Computed values

1. cubic IrMgNiZr in #216: DFT-r2SCAN electrons per atom (filled shells, Zr 4d) 3.2, band centre from the Fermi level (filled shells, Zr 4d) -2.96 eV, electrons per atom (filled shells, Ni 3d) 8.9, band centre from the Fermi level (filled shells, Ni 3d) -1.92 eV, electrons per atom (filled shells, Ir 5d) 8.2, band centre from the Fermi level (filled shells, Ir 5d) -3.04 eV
2. tetragonal Pt₃Tc in #139: DFT-r2SCAN electrons per atom (filled shells, Tc 4d) 6.0, band centre from the Fermi level (filled shells, Tc 4d) -2.94 eV, electrons per atom (filled shells, Pt 5d) 8.9, band centre from the Fermi level (filled shells, Pt 5d) -3.89 eV
3. monoclinic HO₆Ti₂V in #14: r2SCAN+U electrons per atom (filled shells, H 1s) 0.3, band centre from the valence band top (filled shells, H 1s) -8.06 eV
4. monoclinic BiGaTe in #6: r2SCAN+rVV10 electrons per atom (filled shells, Ga 4p) 1.9, electrons per atom (filled shells, Te 5s) 1.7, band centre from the valence band top (filled shells, Te 5s) -11.19 eV, electrons per atom (filled shells, Te 5p) 4.2, band centre from the valence band top (filled shells, Te 5p) -2.78 eV
5. Sc4ZrNi2Bi in I4/mcm: DFT-r2SCAN electrons per atom (filled shells, Bi 6s) 1.6, band centre from the Fermi level (filled shells, Bi 6s) -11.65 eV, electrons per atom (filled shells, Bi 6p) 4.0, band centre from the Fermi level (filled shells, Bi 6p) -3.28 eV
6. rhombohedral FeTe₆Ti₃ in #148: DFT-r2SCAN electrons per atom (filled shells, Te 5p) 4.5, band centre from the Fermi level (filled shells, Te 5p) -3.31 eV
7. monoclinic AcCeNa₂Te₄ in #10: r2SCAN+rVV10 electrons per atom (filled shells, Ce 5d) 1.7, electrons per atom (filled shells, Ce 4f) 1.2, band centre from the valence band top (filled shells, Ce 4f) -0.15 eV, electrons per atom (filled shells, Ac 6d) 1.9, electrons per atom (filled shells, Ac 5f) 0.4, band centre from the valence band top (filled shells, Ac 5f) -2.66 eV
8. monoclinic Ag₂CuKSe₂ in #12: DFT-r2SCAN electrons per atom (filled shells, K 3p) 6.0, band centre from the valence band top (filled shells, K 3p) -14.70 eV, electrons per atom (filled shells, Ag 4d) 9.8, band centre from the valence band top (filled shells, Ag 4d) -4.66 eV, electrons per atom (filled shells, Cu 3d) 9.8, band centre from the valence band top (filled shells, Cu 3d) -2.19 eV